isolated neutral Li–Cd atom pair, lowest potential curve found, separated-atom asymptote set to zero; scalar-relativistic LDA (remark: not checked against measurements); pair interaction energy at an interatomic distance of 0.35 Å: 847.1 eV; pair interaction energy at an interatomic distance of 0.4 Å: 596.1 eV; pair interaction energy at an interatomic distance of 0.45 Å: 431.5 eV; pair interaction energy at an interatomic distance of 0.5 Å: 320.9 eV; pair interaction energy at an interatomic distance of 0.6 Å: 189.7 eV; pair interaction energy at an interatomic distance of 0.7 Å: 118.0 eV
isolated neutral Mg–Fe atom pair, lowest potential curve found, separated-atom asymptote set to zero; scalar-relativistic CCSD(T) (remark: not checked against measurements); pair interaction energy at an interatomic distance of 1 Å: 57.08 eV; pair interaction energy at an interatomic distance of 1.1 Å: 36.58 eV; pair interaction energy at an interatomic distance of 1.3 Å: 16.16 eV; pair interaction energy at an interatomic distance of 1.4 Å: 11.37 eV; pair interaction energy at an interatomic distance of 1.5 Å: 7.981 eV; pair interaction energy at an interatomic distance of 1.6 Å: 5.664 eV
isolated neutral Xe–Pb atom pair, lowest potential curve found, separated-atom asymptote set to zero; scalar-relativistic ωB97M-V (remark: not checked against measurements; lacks spin-orbit coupling, which matters here); pair interaction energy at an interatomic distance of 2 Å: 10.17 eV; pair interaction energy at an interatomic distance of 2.2 Å: 5.040 eV; pair interaction energy at an interatomic distance of 2.4 Å: 2.394 eV; pair interaction energy at an interatomic distance of 2.6 Å: 1.045 eV; pair interaction energy at an interatomic distance of 2.8 Å: 0.377 eV; pair interaction energy at an interatomic distance of 3 Å: 0.065 eV
isolated neutral S–In atom pair, lowest potential curve found, separated-atom asymptote set to zero; scalar-relativistic Hartree-Fock (remark: not checked against measurements; the basis may hold a barely bound electron too tightly); pair interaction energy at an interatomic distance of 0.45 Å: 1946.2 eV
isolated neutral Se–Kr atom pair, lowest potential curve found, separated-atom asymptote set to zero; scalar-relativistic CCSD(T) (remark: not checked against measurements); pair interaction energy at an interatomic distance of 3.25 Å: 0.066 eV; pair interaction energy at an interatomic distance of 3.5 Å: 0.011 eV
an isolated pair of neutral Cr and Pb atoms, lowest electronic state found, relative to the separate atoms; scalar-relativistic ωB97M-V (remark: not checked against measurements); pair interaction energy at an interatomic distance of 0.7 Å: 785.2 eV; pair interaction energy at an interatomic distance of 0.8 Å: 467.7 eV; pair interaction energy at an interatomic distance of 0.9 Å: 292.9 eV
isolated neutral Ne–Cu atom pair, lowest potential curve found, separated-atom asymptote set to zero; scalar-relativistic CCSD(T) (remark: not checked against measurements); pair interaction energy at an interatomic distance of 0.45 Å: 772.6 eV; pair interaction energy at an interatomic distance of 0.5 Å: 560.6 eV; pair interaction energy at an interatomic distance of 0.6 Å: 315.6 eV; pair interaction energy at an interatomic distance of 0.7 Å: 190.0 eV; pair interaction energy at an interatomic distance of 0.8 Å: 118.2 eV; pair interaction energy at an interatomic distance of 0.9 Å: 72.76 eV
an isolated pair of neutral Ta and Os atoms, lowest electronic state found, relative to the separate atoms; scalar-relativistic Hartree-Fock (remark: not checked against measurements); pair interaction energy at an interatomic distance of 0.45 Å: 7333.3 eV; pair interaction energy at an interatomic distance of 0.5 Å: 5150.7 eV; pair interaction energy at an interatomic distance of 0.6 Å: 2598.2 eV; pair interaction energy at an interatomic distance of 0.7 Å: 1402.7 eV; pair interaction energy at an interatomic distance of 0.8 Å: 792.9 eV; pair interaction energy at an interatomic distance of 0.9 Å: 460.1 eV
isolated neutral Co–Sb atom pair, lowest potential curve found, separated-atom asymptote set to zero; scalar-relativistic LDA (remark: not checked against measurements); pair interaction energy at an interatomic distance of 2.2 Å: -3.251 eV
an isolated pair of neutral Zr and Sb atoms, lowest electronic state found, relative to the separate atoms; scalar-relativistic PBE0 (remark: not checked against measurements); pair interaction energy at an interatomic distance of 0.35 Å: 8117.4 eV; pair interaction energy at an interatomic distance of 0.4 Å: 5571.6 eV; pair interaction energy at an interatomic distance of 0.45 Å: 3972.9 eV; pair interaction energy at an interatomic distance of 0.5 Å: 2940.0 eV; pair interaction energy at an interatomic distance of 0.6 Å: 1702.3 eV; pair interaction energy at an interatomic distance of 0.7 Å: 1006.0 eV
isolated neutral P–Ga atom pair, lowest potential curve found, separated-atom asymptote set to zero; scalar-relativistic r2SCAN (remark: not checked against measurements); pair interaction energy at an interatomic distance of 0.5 Å: 912.6 eV; pair interaction energy at an interatomic distance of 0.6 Å: 517.1 eV; pair interaction energy at an interatomic distance of 0.7 Å: 289.9 eV; pair interaction energy at an interatomic distance of 0.8 Å: 169.0 eV; pair interaction energy at an interatomic distance of 0.9 Å: 103.4 eV; pair interaction energy at an interatomic distance of 1 Å: 65.72 eV
isolated neutral V–Pd atom pair, lowest potential curve found, separated-atom asymptote set to zero; scalar-relativistic ωB97M-V (remark: not checked against measurements); pair interaction energy at an interatomic distance of 0.25 Å: 10804.1 eV; pair interaction energy at an interatomic distance of 0.3 Å: 7050.9 eV; pair interaction energy at an interatomic distance of 0.35 Å: 4728.3 eV; pair interaction energy at an interatomic distance of 0.4 Å: 3303.3 eV; pair interaction energy at an interatomic distance of 0.45 Å: 2374.5 eV; pair interaction energy at an interatomic distance of 0.5 Å: 1751.1 eV
an isolated pair of neutral In and Hg atoms, lowest electronic state found, relative to the separate atoms; scalar-relativistic r2SCAN (remark: not checked against measurements); pair interaction energy at an interatomic distance of 0.9 Å: 516.5 eV; pair interaction energy at an interatomic distance of 1 Å: 330.2 eV; pair interaction energy at an interatomic distance of 1.1 Å: 215.2 eV; pair interaction energy at an interatomic distance of 1.2 Å: 142.1 eV; pair interaction energy at an interatomic distance of 1.3 Å: 92.99 eV; pair interaction energy at an interatomic distance of 1.4 Å: 61.05 eV
isolated neutral Be–Au atom pair, lowest potential curve found, separated-atom asymptote set to zero; scalar-relativistic MP2 (remark: not checked against measurements); pair interaction energy at an interatomic distance of 1.6 Å: -0.303 eV; pair interaction energy at an interatomic distance of 1.8 Å: -2.039 eV
isolated neutral Li–Y atom pair, lowest potential curve found, separated-atom asymptote set to zero; scalar-relativistic ωB97M-V (remark: not checked against measurements); pair interaction energy at an interatomic distance of 2.4 Å: 0.086 eV
isolated neutral Cr–Ga atom pair, lowest potential curve found, separated-atom asymptote set to zero; scalar-relativistic Hartree-Fock (remark: not checked against measurements); pair interaction energy at an interatomic distance of 0.6 Å: 653.5 eV; pair interaction energy at an interatomic distance of 0.7 Å: 384.5 eV; pair interaction energy at an interatomic distance of 0.8 Å: 241.5 eV; pair interaction energy at an interatomic distance of 0.9 Å: 156.9 eV; pair interaction energy at an interatomic distance of 1 Å: 102.0 eV; pair interaction energy at an interatomic distance of 1.1 Å: 66.44 eV
isolated neutral Ti–Ba atom pair, lowest potential curve found, separated-atom asymptote set to zero; scalar-relativistic CCSD(T) (remark: not checked against measurements); pair interaction energy at an interatomic distance of 0.4 Å: 3722.3 eV; pair interaction energy at an interatomic distance of 0.45 Å: 2710.1 eV; pair interaction energy at an interatomic distance of 0.5 Å: 1980.9 eV; pair interaction energy at an interatomic distance of 0.6 Å: 1085.4 eV; pair interaction energy at an interatomic distance of 0.7 Å: 642.1 eV; pair interaction energy at an interatomic distance of 0.8 Å: 407.7 eV
an isolated pair of neutral Ni and Os atoms, lowest electronic state found, relative to the separate atoms; scalar-relativistic ωB97M-V (remark: not checked against measurements; lacks spin-orbit coupling, which matters here); pair interaction energy at an interatomic distance of 1.6 Å: 5.711 eV; pair interaction energy at an interatomic distance of 1.8 Å: 0.688 eV; pair interaction energy at an interatomic distance of 2 Å: -0.931 eV
an isolated pair of neutral As and Rh atoms, lowest electronic state found, relative to the separate atoms; scalar-relativistic CCSD(T) (remark: not checked against measurements); pair interaction energy at an interatomic distance of 0.45 Å: 3116.6 eV; pair interaction energy at an interatomic distance of 0.5 Å: 2221.0 eV; pair interaction energy at an interatomic distance of 0.6 Å: 1180.0 eV; pair interaction energy at an interatomic distance of 0.7 Å: 683.7 eV; pair interaction energy at an interatomic distance of 0.8 Å: 419.7 eV; pair interaction energy at an interatomic distance of 0.9 Å: 263.6 eV
an isolated pair of neutral Cl and Ru atoms, lowest electronic state found, relative to the separate atoms; scalar-relativistic r2SCAN (remark: not checked against measurements); pair interaction energy at an interatomic distance of 2 Å: -3.287 eV
isolated neutral He–Rh atom pair, lowest potential curve found, separated-atom asymptote set to zero; scalar-relativistic LDA (remark: not checked against measurements); pair interaction energy at an interatomic distance of 0.3 Å: 797.1 eV; pair interaction energy at an interatomic distance of 0.35 Å: 555.5 eV; pair interaction energy at an interatomic distance of 0.4 Å: 391.9 eV; pair interaction energy at an interatomic distance of 0.45 Å: 280.3 eV; pair interaction energy at an interatomic distance of 0.5 Å: 203.3 eV; pair interaction energy at an interatomic distance of 0.6 Å: 111.6 eV
isolated neutral Co–Pt atom pair, lowest potential curve found, separated-atom asymptote set to zero; scalar-relativistic r2SCAN (remark: not checked against measurements; r2SCAN's free Co atom has a configuration that isn't the lowest in CCSD(T); lacks spin-orbit coupling, which matters here); pair interaction energy at an interatomic distance of 1.6 Å: 4.693 eV; pair interaction energy at an interatomic distance of 1.8 Å: -0.873 eV; pair interaction energy at an interatomic distance of 2 Å: -2.959 eV
isolated neutral N–Re atom pair, lowest potential curve found, separated-atom asymptote set to zero; scalar-relativistic CCSD(T) (remark: not checked against measurements); pair interaction energy at an interatomic distance of 0.2 Å: 8251.8 eV; pair interaction energy at an interatomic distance of 0.3 Å: 3288.2 eV; pair interaction energy at an interatomic distance of 0.35 Å: 2203.6 eV; pair interaction energy at an interatomic distance of 0.4 Å: 1516.8 eV; pair interaction energy at an interatomic distance of 0.45 Å: 1075.2 eV; pair interaction energy at an interatomic distance of 0.5 Å: 781.0 eV
isolated neutral Sc–Os atom pair, lowest potential curve found, separated-atom asymptote set to zero; scalar-relativistic Hartree-Fock (remark: not checked against measurements; lacks spin-orbit coupling, which matters here); pair interaction energy at an interatomic distance of 1.6 Å: 7.703 eV; pair interaction energy at an interatomic distance of 1.8 Å: 3.424 eV; pair interaction energy at an interatomic distance of 2 Å: 1.745 eV
isolated neutral Ar–Ge atom pair, lowest potential curve found, separated-atom asymptote set to zero; scalar-relativistic Hartree-Fock (remark: not checked against measurements); pair interaction energy at an interatomic distance of 1.8 Å: 5.108 eV; pair interaction energy at an interatomic distance of 2 Å: 2.618 eV; pair interaction energy at an interatomic distance of 2.2 Å: 1.383 eV; pair interaction energy at an interatomic distance of 2.4 Å: 0.742 eV; pair interaction energy at an interatomic distance of 2.6 Å: 0.398 eV; pair interaction energy at an interatomic distance of 2.8 Å: 0.212 eV
single gas-phase pair of neutral Tc atoms, lowest potential curve found, separated-atom asymptote set to zero; scalar-relativistic MP2 (remark: not checked against measurements; far from CCSD(T), as second order isn't enough); pair interaction energy at an interatomic distance of 1.4 Å: 14.15 eV; pair interaction energy at an interatomic distance of 1.6 Å: -3.457 eV; pair interaction energy at an interatomic distance of 1.8 Å: -10.86 eV; pair interaction energy at an interatomic distance of 2 Å: -12.46 eV
isolated neutral Ne–Fe atom pair, lowest potential curve found, separated-atom asymptote set to zero; scalar-relativistic MP2 (remark: not checked against measurements); pair interaction energy at an interatomic distance of 1.6 Å: 3.292 eV; pair interaction energy at an interatomic distance of 1.8 Å: 1.707 eV; pair interaction energy at an interatomic distance of 2 Å: 0.999 eV; pair interaction energy at an interatomic distance of 2.2 Å: 0.608 eV; pair interaction energy at an interatomic distance of 2.4 Å: 0.369 eV; pair interaction energy at an interatomic distance of 2.6 Å: 0.221 eV
isolated neutral Si–Nb atom pair, lowest potential curve found, separated-atom asymptote set to zero; scalar-relativistic CCSD(T) (remark: not checked against measurements); pair interaction energy at an interatomic distance of 2 Å: -2.106 eV
an isolated pair of neutral Ca and Pd atoms, lowest electronic state found, relative to the separate atoms; scalar-relativistic ωB97M-V (remark: not checked against measurements); pair interaction energy at an interatomic distance of 0.6 Å: 931.0 eV; pair interaction energy at an interatomic distance of 0.7 Å: 538.4 eV; pair interaction energy at an interatomic distance of 0.8 Å: 311.8 eV; pair interaction energy at an interatomic distance of 0.9 Å: 186.7 eV; pair interaction energy at an interatomic distance of 1 Å: 115.4 eV; pair interaction energy at an interatomic distance of 1.1 Å: 72.67 eV
isolated neutral Fe–Ir atom pair, lowest potential curve found, separated-atom asymptote set to zero; scalar-relativistic r2SCAN (remark: not checked against measurements); pair interaction energy at an interatomic distance of 0.7 Å: 718.6 eV; pair interaction energy at an interatomic distance of 0.8 Å: 402.5 eV; pair interaction energy at an interatomic distance of 0.9 Å: 232.8 eV
isolated neutral C–Hf atom pair, lowest potential curve found, separated-atom asymptote set to zero; scalar-relativistic Hartree-Fock (remark: not checked against measurements); pair interaction energy at an interatomic distance of 0.2 Å: 6927.4 eV; pair interaction energy at an interatomic distance of 0.25 Å: 4203.6 eV; pair interaction energy at an interatomic distance of 0.3 Å: 2736.0 eV; pair interaction energy at an interatomic distance of 0.35 Å: 1848.9 eV; pair interaction energy at an interatomic distance of 0.4 Å: 1279.5 eV; pair interaction energy at an interatomic distance of 0.45 Å: 907.4 eV
isolated neutral Nb–Ba atom pair, lowest potential curve found, separated-atom asymptote set to zero; scalar-relativistic LDA (remark: not checked against measurements); pair interaction energy at an interatomic distance of 0.8 Å: 635.2 eV; pair interaction energy at an interatomic distance of 0.9 Å: 404.6 eV; pair interaction energy at an interatomic distance of 1 Å: 265.7 eV; pair interaction energy at an interatomic distance of 1.1 Å: 175.9 eV; pair interaction energy at an interatomic distance of 1.2 Å: 116.9 eV; pair interaction energy at an interatomic distance of 1.3 Å: 77.79 eV